Calculated properties

1. lead(II) selenide (PbSe) (#160): r2SCAN single-crystal elastic constant C11 48.57 GPa, single-crystal elastic constant C12 52.08 GPa, single-crystal elastic constant C13 6.15 GPa, single-crystal elastic constant C33 42.11 GPa, single-crystal elastic constant C44 10.02 GPa
2. ZrFePb2O6 (#225): SevenNet-0 (machine-learned potential) single-crystal elastic constant C11 75.80 GPa, single-crystal elastic constant C12 125.4 GPa, single-crystal elastic constant C44 42.73 GPa